First-principles data

DFT (PBEsol) run on orthorhombic TiSi (#62), randomly placed Si atoms on Ti sites, defect-to-lattice-site ratio 3.1:100, corresponding to 6% of the titanium positions finished: crystal density = 4.26 g/cm³, ΔV/V0 vs. the defect-free crystal with equal site count (uncertainty ≥ 0.5 percentage points) = 0.4 %
HSE06-D3(BJ)//r2SCAN+rVV10 run on bulk crystalline MgCl₂ (R-3m), etch reaction MgCl2(s) + H2O(g) → MgCl(OH)(g) + HCl(g) (remark: only r2SCAN+rVV10 has a lab check's verdict) finished: energy of the overall reaction per atom removed = 3.69 eV
HSE06 ΔSCF on r2SCAN geometries run on amorphous InGaZnO₄, O atom (neighbours Zn at 1.94 Å (which has 5 O), Zn at 2.06 Å (4 O), In at 2.08 Å (5 O), In at 2.17 Å (5 O)), non-defective cell, melt-quench realization 1 (remark: not checked against measurements; a learned potential made the glass) finished: O 1s BE shift vs. mean O BE of the defect-free film = -0.02 eV
DFT (r2SCAN) run on amorphous In-Ga oxide (In:Ga = 3:1), O atom (bonded to 3 In; 3.07 Å from the defect) (the lower in coupling of 2 such) at interstitial H (charge -1; as H on metal; nearest metals In at 1.9 Å, In at 2.0 Å, Ga at 3.0 Å, In at 3.1 Å and In at 3.4 Å) (remark: such values missed their lab check; a learned potential made the glass; usually not the lowest form at this charge; includes a lasting rearrangement of the glass) finished: C_Q (e²qQ/h) of ¹⁷O = 4.77 MHz, EFG tensor asymmetry = 0.29
rev-vdW-DF2 run on reaction Ru(CO)* → Ru* + CO* on Ru(0001) precovered with 9.8 CO per nm², A = 1.02 nm² (remark: this method missed its lab check on clean surfaces' barriers; only an estimate, as no saddle converged) finished: change in apparent activation energy relative to the clean surface, both measured from the gas phase = 0.87 eV
hybrid DFT (HSE06) run on Ca and Ti co-doped wurtzite GaN (4.17% and 4.17% of cation sites, respectively), fully relaxed, single Ga₄₄Ca₂Ti₂N₄₈ SQS, single domain (remark: the same calculation in r2SCAN+rVV10 missed its lab check) finished: piezoelectric tensor component d33 = 3.3 pm/V, piezoelectric tensor component d31 = -1.6 pm/V, piezoelectric tensor component d15 = -3.0 pm/V, effective piezoelectric coefficient d33,f of a clamped film along c = 2.39 pm/V
DFT (r2SCAN) run on wurtzite GaN with 8.33% Gd on the cation sublattice, (0001)-oriented film at 0% biaxial strain, single Ga₄₄Gd₄N₄₈ special quasirandom structure, monodomain (remark: not checked against measurements) finished: piezoelectric stress coefficient e33 = 0.98 C m⁻², piezoelectric stress coefficient e31 = -0.46 C m⁻², piezoelectric stress coefficient e15 = -0.29 C m⁻², e31,f piezoelectric coefficient of a substrate-clamped film = -0.77 C m⁻²
DFT (r2SCAN) run on normal O site near the interface of an amorphous Al₂O₃ film on amorphous InGa₃Zn₂O₈, 1.9 Å into the amorphous Al2O3 from interface 1, total charge +1, reaction: O-H → H on another O, sought towards the channel's middle (remark: one path at one site in one model; may include a change elsewhere in the stack; not checked against measurements) finished: forward reaction barrier = 0.99 eV, reverse reaction barrier = 0.70 eV, reaction energy = 0.30 eV
harmonic transition-state theory on optB88-vdW//rev-vdW-DF2 run on CHCC(C)CHCHC* + O* -> CCHCHC(C)CC* + OH* on Ir (211) (remark: the same calculation in rev-vdW-DF2 missed its lab check on barriers) finished: log10 of the forward rate coefficient in s⁻¹ per surface site at 200 °C, for unit coverages of the reactants = -3.9, log10 of the forward rate coefficient in s⁻¹ per surface site at 300 °C, for unit coverages of the reactants = -0.9, log10 of the forward rate coefficient in s⁻¹ per surface site at 400 °C, for unit coverages of the reactants = 1.1, log10 kb (s⁻¹ per site, unit coverages) at 300 °C = 1.8
hybrid DFT (HSE06) run on N_O in amorphous In-Ga oxide (In:Ga = 2:1), relative to half a molecule each of N₂ and O₂, electron chemical potential at the CBM, O site with original nearest neighbours Ga at 1.87, 1.92 Å and In at 2.24 Å (remark: a learned potential made the glass; not checked against measurements, and a related check on crystals missed; one site in one model; may include the glass's own relaxation) finished: defect formation energy, q = +1 = 4.54 eV, defect formation energy, q = -1 = 4.04 eV
transition-state theory on RPBE with rev-vdW-DF2's prefactor run on a single Au adatom on bare β-Mo2N(001) (remark: the same calculation in r2SCAN+rVV10 missed its lab check on barriers) finished: per-path rate constant for hopping in the direction with the second-lowest barrier at 25 °C = 1.7 s⁻¹, per-path rate constant for hopping in the direction with the second-lowest barrier at 100 °C = 490 s⁻¹, per-path rate constant for hopping in the direction with the second-lowest barrier at 250 °C = 310000 s⁻¹, per-path rate constant for hopping in the direction with the second-lowest barrier at 400 °C = 1.1e+07 s⁻¹
DFT (r2SCAN) run on InP, interstitial Si diffusion, path: the lowest for long-range travel, charge +2 (remark: a rival form or path lies close; this method missed its lab check) finished: migration energy Em at ΔV/V0 = -1.5% (hydrostatic) = 1.323 eV, migration energy Em at ΔV/V0 = +1.5% (hydrostatic) = 1.214 eV, activation energy for migration in the most favorable orientation, (001) biaxial strain of -2% = 1.230 eV, activation energy for migration in the most favorable orientation, (001) biaxial strain of +2% = 1.137 eV, activation energy for migration in the most favorable orientation, uniaxially stressed along [110] to -1% strain = 1.199 eV, activation energy for migration in the most favorable orientation, uniaxially stressed along [110] to +1% strain = 1.199 eV
DFT (r2SCAN) run on 4H-SiC (P63mc), interstitial N, 4H polytype, charge 0, Cs symmetry, local vibrational mode: the 4th highest of 4, in a phonon gap finished: normalised kinetic energy distribution (KED) weight of the Si atom contributing less to the mode out of 2 nearby = 0.06
harmonic transition-state theory on r2SCAN+rVV10//rev-vdW-DF2 run on elementary step SiF(ads) + H(ads) → HF(ads) + Si(ads) on Mo(110) (remark: the same calculation in rev-vdW-DF2 missed its lab check on barriers) finished: log10 of the forward rate coefficient in s⁻¹ per surface site at 200 °C, for unit coverages of the reactants = -15.6, log10 of the forward rate coefficient in s⁻¹ per surface site at 300 °C, for unit coverages of the reactants = -10.4, log10 of the forward rate coefficient in s⁻¹ per surface site at 400 °C, for unit coverages of the reactants = -6.8, log10 kb (s⁻¹ per site, unit coverages) at 300 °C = 6.6
ωB97X-D3(BJ) run on gaseous RhCp(NCMe)⁺, doublet, cation of: (acetonitrile)(cyclopentadienyl)rhodium finished: min. Rh-C distance (centre to ligand) = 2.139 Å, longest center-to-ligand Rh–C distance = 2.228 Å, Rh–N interatomic distance = 2.047 Å, Cp(centroid)–Rh–N = 137 deg
PBE0-D3(BJ)//ωB97X-D3(BJ) run on gas-phase dissociative electron attachment e⁻ + Ta(NtBu)(NMe2)3 → Ta(NtBu)(NMe2)2⁻ + NMe2 (remark: not checked against measurements) finished: 0 K thermochemical threshold energy = 3.44 eV
r2SCAN on r2SCAN+rVV10 geometries run on Sc-for-Al substitution at the (101̄0) 180° domain wall of wurtzite-structure AlN, zigzag inversion domain wall IDB*, defect charge 0, one defect in every 93 Å² of wall plane (remark: not checked against measurements) finished: defect–domain-wall binding energy (positive = attractive) = 0.071 eV, abs(E_domain 1 − E_domain 2) of the defect = 0.000 eV
PBE0-D3(BJ)//ωB97X-D3(BJ) run on gas-phase dissociation GeCl2(OtBu) → GeCl(OtBu) + Cl (remark: not checked against measurements) finished: bond dissociation energy at 0 K = 2.00 eV
r2SCAN ΔSCF on r2SCAN+rVV10 geometries run on bare CoSi2(111), ending in a Si-Co-Si trilayer, N atom (bonded to 2 C and Ti, and to Si of the surface; one of 3 alike) of intact adsorbed Ti(NMe2)4, coverage 0.91 per nm² (remark: not checked against measurements) finished: XPS chemical shift of N 1s relative to nitrogen bonded to 2 C and Ti in gaseous tetrakis(dimethylamido)titanium, corrected by adding the adsorbate-free substrate's work function = 1.33 eV, initial-state part of the N 1s shift (relative to N bonded to 2 C and Ti in gaseous Ti(NMe2)4, after adding the adsorbate-free surface's work function) = 3.37 eV, final-state (screening) part of the N 1s shift (relative to N bonded to 2 C and Ti in gaseous Ti(NMe2)4, after adding the adsorbate-free surface's work function) = -2.04 eV
HSE06-D3//r2SCAN+rVV10 run on RuCp2 adsorbed on bare monoclinic HfO2(-111), coverage 0.76 × 10¹⁴ cm⁻², molecular state (remark: not checked against measurements) finished: binding energy to the surface (negative if bound) = -1.04 eV
rev-vdW-DF2 run on the reaction CHCO* → CHC* + O* on Cu(111) (remark: not checked against measurements) finished: ΔEr (each adsorbed species calculated separately) = 0.97 eV
r2SCAN+rVV10 run on 2H-WSe₂ (#194), Pᵢ defect finished: QTAIM charge of the P atom with the defect in the +1 charge state = -0.31 e, QTAIM charge of the P atom with the defect in the 0 charge state = -0.33 e, QTAIM charge of the P atom with the defect in the -1 charge state = -0.30 e
a collision-limit estimate on PBE0-D3(BJ) run on gas-phase reaction Pt(CO)3(CNMe) → Pt(CO)3 + CNMe, CNMe: methyl isocyanide (remark: not checked against measurements) finished: log10 of an upper bound on the high-pressure rate constant in s⁻¹ at 200 °C = 8.6, log10 of an upper bound on the high-pressure rate constant in s⁻¹ at 300 °C = 10.2, log10 of an upper bound on the high-pressure rate constant in s⁻¹ at 400 °C = 11.3
transition-state theory on HSE06-D3(BJ)//r2SCAN+rVV10 run on amorphous SiO2 with 4.1 OH per nm², reaction Mo(CO)6 → Mo(CO)5* + CO at a full inhibitor layer of CF3COOH (bound by CF3COOH + OH* → C2O2F3* + H2O; 3.4 per nm²), less one molecule per cell,, 1.45 nm² cell, gas at 10 Pa (remark: not checked against measurements; one patch of a glass that a learned potential made; the slab has a lower form; with estimated vibrations) finished: log10 of the site-normalized net reaction rate in s⁻¹ at 150 °C, with competing channels neglected = -11.3, log10 of the site-normalized net reaction rate in s⁻¹ at 250 °C, with competing channels neglected = -9.2, log10 of the site-normalized net reaction rate in s⁻¹ at 350 °C, with competing channels neglected = -7.7
B2GP-PLYP-D3(BJ)//ωB97X-D3(BJ) run on dissociative electron attachment to gas-phase PO₂(OH) forming OH⁻ and PO₂ (remark: not checked against measurements) finished: 0 K thermochemical threshold energy = 2.70 eV
PBEsol ΔSCF on r2SCAN+rVV10 geometries run on bare RuAl(110), Cl atom (bonded to Al and 2 Ru of the surface) of reacted MoCl5 (split into Cl4Mo (on Al and Ru) and Cl (on Al and Ru)), coverage 1.00 per nm² (remark: not checked against measurements; other products may be lower) finished: Cl 2p3/2 core-level shift (CLS) from Cl bound to H in gas-phase HCl after conversion to the vacuum scale by adding the adsorbate-free surface's work function = -3.54 eV
PBE0-D3(BJ)//ωB97X-D3(BJ) run on gas-phase ion-pair formation e⁻ + GaH(OMe) → GaH⁺ + OCH3⁻ + e⁻ (remark: not checked against measurements) finished: 0 K thermochemical threshold energy = 9.24 eV
r2SCAN+rVV10//rev-vdW-DF2 run on Rh(Me-amd)(CO)2 adsorbed on Si-terminated MnP-type RhSi(011) (axes b < a < c), Me-amd: N,N'-dimethylacetamidinate (remark: the same calculation in rev-vdW-DF2 missed its lab check on binding energies; some starts fell apart, so it may be short-lived) finished: harmonic free energy of adsorption at 10 Pa and 200 °C = -2.40 eV, harmonic free energy of adsorption at 10 Pa and 300 °C = -2.08 eV, harmonic free energy of adsorption at 10 Pa and 400 °C = -1.76 eV
scalar-relativistic ωB97M-V run on an isolated pair of neutral K and Zn atoms, lowest electronic state found, classical scattering by the repulsive part of the potential, by centre-of-mass energy (remark: not checked against measurements) finished: momentum-transfer cross section at 100 eV = 3.47 Å², momentum-transfer cross section at 300 eV = 1.98 Å², momentum-transfer cross section at 1000 eV = 1.03 Å², momentum-transfer cross section at 3000 eV = 0.504 Å²
PBE0-D3(BJ)//ωB97X-D3(BJ) run on gas-phase ion-pair formation e⁻ + HfPhCl3 → HfCl3⁺ + Ph⁻ + e⁻ (remark: not checked against measurements) finished: 0 K thermochemical threshold energy = 10.59 eV
LDA on r2SCAN+rVV10 geometries run on a free-standing (110) film of 2 cation layers cut from tetragonal (P42/nmc) Hf0.5Zr0.5O2, indexed on a 3.6 × 3.6 × 5.2 Å cell, Hf and Zr in alternate planes, bare, held to its symmetry (remark: not checked against measurements) finished: ΔE_bulk of the parent phase relative to the m-phase (P21/c) = 84.7 meV per cation
r2SCAN-D4/SMD//B3LYP-D4 run on cleavage of the Si-Si bond in the Si model cluster Si(SiH₃)₂(OH)-SiH₃ by HO₂⁻ in aqueous solution with retention of the anion's O-O bond, extra explicit waters: 3, etchant: 1 M, mechanism: associative (remark: this method missed its lab check) finished: G(product complex) − G(separated reactants) at 25 °C = -81.8 kJ mol⁻¹